Calculated properties

When Al1 B3 N4 in Imm2 (external pressure of 1.5 GPa) is calculated with LDA, the calculated smallest direct gap is 3.041 eV.
When Ge3 Si5 in Cm is calculated with GGA-PBEsol, the formation energy per atom is 0.01 eV/atom.
When Cd1 Pb2 in I4/mmm (in the unit cell of Pb$_2$In) is calculated with GGA-PBEsol (remark: doubtful), the average DOS within approximately ±0.2 eV of the Fermi level is 0.541 states/eV per atom.
We ran SevenNet-l3i5 (machine-learned potential) on Ca1 O6 Zn5 in P$\bar{4}$m2 and found that its elastic constant C$_{44}$ is 18.03 GPa, its polycrystalline Poisson's ratio ν (Hill average) is 0.409, its v$_L$ (polycrystal) is 5.539 km/s, its speed of sound (shear waves, polycrystal) is 2.170 km/s and its Debye temperature from elastic constants is 310.0 K.
We ran PBE+D3(BJ) on WS$_3$ (tungsten trisulfide) in P6/mmm and found that its cell volume per atom is 27.4 A^3/atom.
We ran HSE06@PBE on GeSi5C6 in P3m1 (on the lattice of SnSi5C6) and found that its calculated smallest direct gap is 4.118 eV.
We ran PET-OMat-S (machine-learned potential) on Cd5 Se2 Te3 in I$\bar{4}$m2 and found that its cell volume per atom is 33.7 A^3/atom.
We ran GW (G0W0 from PBE) on wurtzite magnesium oxide in P6$_3$mc and found that its calculated electronic band gap is 5.66 eV. In the lab, MgO (Fm-3m) shows a band gap of 7.83 eV.
When KCaZrNbO6 in F-43m is calculated with SevenNet-l3i5 (machine-learned potential), the formation energy per atom is -2.78 eV/atom.
When La2 Mn2 O7 in Fd$\bar{3}$m is calculated with GGA-PBEsol, the lowest optical-branch frequency at the BZ center (negative for an imaginary mode) is 22.66 cm⁻¹.
We ran PBE+D3(BJ) on TaMo3Se8 in P-6m2 (+1.6% biaxial strain in the (0001) plane) and found that its strain perpendicular to the (0001) plane is -0.570 %.
We ran LDA on H2 Na2 O1 Se1 in Pm (in the unit cell of Na$_2$H$_2$OS) and found that its ⟨d$_{NN}$⟩ is 1.577 angstrom and its average Se-site bond length (first coordination sphere) is 1.504 angstrom.
When ReCl$_6$ (rhenium hexachloride) in R$\bar{3}$ is calculated with SCAN, the calculated electronic band gap is 0.00 eV.
We ran SCAN on N4 Nb2 Ta1 V1 in R3m and found that its average DOS within approximately ±0.2 eV of the Fermi level is 0.587 states/eV per atom.
When C6 Cr1 Hf2 Ta3 in Cm is calculated with RPBE, the magnetic moment is 0.16 Bohr magnetons per atom.
We ran optB88-vdW on Ge3 O8 Si1 in R$\bar{3}$ and found that its calculated smallest direct gap is 1.669 eV.
When HfTiTe4 in Pc is calculated with LDA, the cell volume per atom is 26.0 A^3/atom.
We ran GGA-PBEsol on Na2TaNbO6 in P4/mmm and found that its unit cell dimension a is 3.946 angstrom, its lattice constant c is 7.892 angstrom, its volumetric mass density is 5.620 g/cm³, its ⟨d$_{NN}$⟩ is 2.132 angstrom, its shortest bond length from Ta to its first coordination sphere is 1.973 angstrom and its maximum distance from Ta to its first-shell neighbors is 1.977 angstrom.
We ran LDA (VWN) on C2 Ti1 W1 in P$\bar{6}$m2 and found that its average DOS within approximately ±0.2 eV of the Fermi level is 0.369 states/eV per atom and its mean Fermi speed is 6.087 10⁵ m/s.
When Ni1 Pt1 Si4 in R$\bar{3}$m is calculated with MACE-MPA-0 (machine-learned potential), the formation energy per atom is -0.35 eV/atom.
When Hg1 P4 in P4$_1$2$_1$2 is calculated with PET-OMat-S (machine-learned potential), the lowest optical-branch frequency at the BZ center (negative for an imaginary mode) is -42.37 cm⁻¹.
We ran GGA-PBEsol on TiTaCo3Al3 in Pmm2 (at 6 GPa) and found that its unit cell dimension a is 3.585 angstrom, its cell parameter along the b axis is 3.762 angstrom, its lattice constant c is 7.607 angstrom, its volumetric mass density is 7.875 g/cm³, its ⟨d$_{NN}$⟩ is 2.531 angstrom and its shortest bond length from Ta to its first coordination sphere is 2.606 angstrom.
When L12 PdCu$_3$ in Pm$\bar{3}$m (under biaxial strain of +2% in the (001) plane) is calculated with MEAM (force field), the strain energy is 3.592 meV atom⁻¹ and the average of the two in-plane principal stresses (tension taken as positive) is 2.279 GPa.
We ran MACE-MPA-0 (machine-learned potential) on InLiO in P4/mmm and found that its G$_{VRH}$ is 31.23 GPa, its Young's modulus (Voigt–Reuss–Hill average) is 81.81 GPa, its elastic constant C$_{11}$ is 130.5 GPa, its elastic constant C$_{12}$ is 13.92 GPa, its elastic constant C$_{13}$ is 28.60 GPa and its elastic constant C$_{33}$ is 292.2 GPa.